Formula; Symmetry; System; Functional; Remark; Result; observed
SmB3O6; C2/c; -; HSE06 hybrid DFT; -; lattice thermal conductivity along the most conductive direction at room temperature from the Boltzmann transport equation with HSE06 7.35 W/(m·K); -
Sr2PaP3; C2/m; -; r2SCAN+rVV10; -; "frequency of the softest optical mode at the Brillouin-zone center 91 cm⁻¹; maximum zone-center phonon frequency with LO-TO splitting 314 cm⁻¹; mean polar phonon frequency 194 cm⁻¹"; -
Be5ZnAs2Se3; I-4m2; -; r2SCAN+rVV10; -; bulk modulus 81 GPa; -
BaLaInSe4; P2_1; -; r2SCAN+rVV10; -; E_form -1.76 eV per atom; -
ordered ZnI1.5Cl1.5(11-1); C2; -; r2SCAN meta-GGA; -; E_surf 0.15 J m⁻²; -
ordered BeSiAs0.5P1.5; C2; -; r2SCANh; -; static dielectric constant κ 9.6; -
LaSeS; P2_1/c; -; r2SCAN meta-GGA; -; "rigidity modulus 40 GPa; modulus of elasticity in tension 101 GPa"; -
Pb2SnO6; P4_2/mnm; -; HSE06 hybrid DFT; -; V/N 13.2 Å^3/atom; -
HfTaB4; P6/mmm; -; r2SCAN meta-GGA; -; "majority-minus-minority spin polarisation of the current 0.00 %; smallest unscreened plasma frequency for any polarisation direction 7.10 eV; maximum directional plasma frequency ωp,max 7.51 eV; bulk resistivity times mean free path, ρ0λ 9.0 10⁻¹⁶ Ω m²; ρ × λ (best axis) 8.6 10⁻¹⁶ Ω m²; ρλ along the worst axis 9.9 10⁻¹⁶ Ω m²"; -
CrHfSbO6; P-31c; -; r2SCAN+U, under hydrostatic pressure; -; bulk modulus under hydrostatic pressure 217 GPa; -
aluminum arsenate; I4_1md; -; r2SCAN meta-GGA; -; "crystal density 5.12 g/cm³; decomposition energy ΔEd (compound minus competing phases) 22 meV per atom; cohesive energy 5.12 eV per atom"; AlAsO4 (trigonal, P3121): density = 3.36 g/cm³ (293 K, X-ray density)
Mg3Ga2Te4; I41/amd; -; evGW0; -; computed electronic band gap 1.02 eV; -
ZrTi3N3; R3m; -; r2SCAN meta-GGA; -; "relative width of the superconducting gap distribution on the Fermi surface in r2SCAN, with any spin-orbit coupling correction 57 %; defect-free London length λL calculated with r2SCAN, including the spin-orbit correction if any 66 nm; clean-limit coherence length (r2SCAN, with any SOC correction) 102 nm; r2SCAN λ⟨ω²⟩ with spin-orbit correction where applied 932 meV²; ω_log 33.5 meV"; -
ordered Cd0.2Zn0.8O; I-4; -; TASK; -; computed Eg,dir^TASK − Eg,fund^TASK 0.00 eV; -
Sr3LaP3; R3c; -; r2SCAN+rVV10; -; "crystal density 4.24 g/cm³; decomposition energy ΔEd (compound minus competing phases) -36 meV per atom; cohesive energy 4.42 eV per atom"; -
Cs3BiTe3; P2_13; -; r2SCAN+rVV10; -; bulk modulus 9 GPa; -
MgBe4S5; P2_1; temperature: 300; r2SCAN+rVV10; -; "κL along the highest-κ direction at room temperature (r2SCAN, BTE) 32.54 W/(m·K); average lattice thermal conductivity κL at room temperature without isotope scattering (Boltzmann transport equation, r2SCAN) 29.67 W/(m·K); Γ_4ph/Γ_total of heat-carrying phonons at room temperature (r2SCAN, BTE) 4.2 %; κ-weighted median phonon MFP (r2SCAN, BTE, 300 K) 233.5 nm; r2SCAN-BTE κl ∥ a at room temperature 27.69 W/(m·K); lattice thermal conductivity along the b axis at room temperature (BTE, r2SCAN) 32.54 W/(m·K)"; -
Ta6WMnFe8Sb8; F-43m; -; r2SCAN meta-GGA; -; "maximum magnetic moment on an individual atom 3.75 μ_B; energy gain of the FM state over the most stable alternative spin configuration 5 meV per magnetic atom"; -
InPb2; P-3m1; -; r2SCAN meta-GGA; -; E_form 0.01 eV per atom; -
Sr2MgBi2; Cmc2_1; -; r2SCAN+rVV10; -; "crystal density 5.82 g/cm³; decomposition energy ΔEd (compound minus competing phases) -34 meV per atom; cohesive energy 3.13 eV per atom"; -
corundum-type Ti2O3; R-3c; -; DFT (PBEsol); -; magnetic moment per atom 0.00 μB per atom; -
Sc7Se8; Fm-3m; -; r2SCAN, for the best-conducting or the mean polarisation; -; lowest plasmon energy (best-conducting or mean polarization) 1.90 eV; -
Bi2SeS2; R-3m; temperature: 900, bands: hse06, carriers: holes, doping: 19; strained cells' stresses (r2SCAN+rVV10); -; P-wave modulus M as provided to AMSET 62 GPa; -
Na2LiBe2F7; P-421m; (101) surface; r2SCAN meta-GGA; -; E_surf 0.41 J m⁻²; -
NiPdSi(20-21); P-62m; nonmagnetic calculation; r2SCAN meta-GGA; -; E_surf 1.84 J m⁻²; -
ReMnB2; Pmc2_1; -; r2SCAN meta-GGA; -; "maximum magnetic moment on an individual atom 2.82 μ_B; μ0M 0.00 T; magnitude of the spin polarisation P at the Fermi energy 0.00 %; energy gain of the FM state over the most stable alternative spin configuration -73 meV per magnetic atom"; -
TiCu2H3; P4/nmm; -; r2SCAN meta-GGA; -; "crystal density 6.15 g/cm³; decomposition energy ΔEd (compound minus competing phases) 90 meV per atom; cohesive energy 3.43 eV per atom; total DOS at the Fermi energy 0.17 per eV per atom"; -
Ba8CuZnGa2N8; C2/m; -; optB86b-vdW; -; "crystal density 5.59 g/cm³; decomposition energy ΔEd (compound minus competing phases) 42 meV per atom; total DOS at the Fermi energy 0.22 per eV per atom"; -
Cu2PtSc3O6; P-3m1; -; r2SCAN meta-GGA; -; "average interband ε2 from 800 to 2500 nm 2.3; mean absorption cross section per unit volume of a small sphere in water at wavelengths from 700 to 1350 nm 8.3 μm² per μm³; mean absorption cross section per unit volume of a small sphere in water at wavelengths from 400 to 700 nm 6.9 μm² per μm³"; -
Cu3GeO4; C2/m; temperature: 300; r2SCAN meta-GGA; without scattering by spins; "κL along the highest-κ direction at room temperature (r2SCAN, BTE) 34.96 W/(m·K); average lattice thermal conductivity κL at room temperature without isotope scattering (Boltzmann transport equation, r2SCAN) 26.18 W/(m·K); r2SCAN-BTE κl ∥ a at room temperature 34.49 W/(m·K); lattice thermal conductivity along the b axis at room temperature (BTE, r2SCAN) 29.17 W/(m·K); lattice thermal conductivity κL in the c direction at room temperature from the phonon BTE with the r2SCAN functional 12.75 W/(m·K)"; -
body-centered cubic lithium metal; -; -; r2SCAN meta-GGA; -; "crystal density 0.55 g/cm³; cohesive energy 1.58 eV per atom; total DOS at the Fermi energy 0.433 per eV per atom"; density = 0.534 g/cm³ (at STP), cohesive energy = 160 kJ/mol (sublimation enthalpy)
MgAl3NOF12; R3m; -; the Bethe-Salpeter equation for an X-ray absorption spectrum (on r2SCAN's bands); -; BSE absorption cross-section at the first O K-edge peak 10.28 Mb; -